First-principles data

Compound & Case & Theory & Remark & Result \\
\hline
Ge(100)-(2×1):H,SH in which every dimer carries one SH and one H and every SH sits on the same side of the row & etch step (*Ge)2(*GeH)Ge(SH) + H2O(g) + H2O(g) → (*Ge)(*GeH)Ge(OH)(SH) + *GeH + H2O(g) (H2O breaking the Ge-Ge back bond, with a second H2O as the proton's relay), site atom Ge initially bonded to S (2.26 Å) and three Ge (2.45, 2.46, 2.50 Å), 1.28 nm² supercell & HSE06-D3(BJ)//r²SCAN+rVV10 & r2SCAN+rVV10 missed its lab check on barriers & activation energy from the adsorbed state 2.27 eV; TS energy relative to separated reactants 1.35 eV; reverse activation energy from the adsorbed products 1.01 eV \\
SiO$_{2}$(101) (α-cristobalite, 4.9 single silanols/nm²) & reaction O-SiH2(SiH3)* + H2O → O-SiH2(OH)* + SiH4 (co-reactant's ligand exchange; following O-H* + Si3H8 → O-SiH2(SiH3)* + SiH4; the grafted Si is bonded to one O of the surface), in-plane supercell area of 1.63 nm² & HSE06-D3(BJ)//r²SCAN+rVV10 with a ωB97M-V cluster correction & r2SCAN+rVV10 missed its lab check on barriers & activation energy from the adsorbed state 1.58 eV; E$_{TS}$ relative to the separated reactants 0.87 eV; reverse activation energy relative to the adsorbed products 2.63 eV \\
H/Si(001)-(2×1), H-covered everywhere but the reaction site & reaction PCl3(g) → PCl2* + Cl* (dissociative adsorption) at neighbouring atoms of two dimers in one row (bare Si and bare Si), A = 2.36 nm² per surface cell & r²SCAN+rVV10 & this method missed its lab check on barriers & activation energy from the adsorbed state 0.11 eV; transition state energy with respect to the isolated reactants -1.00 eV; activation energy for the back reaction 2.29 eV \\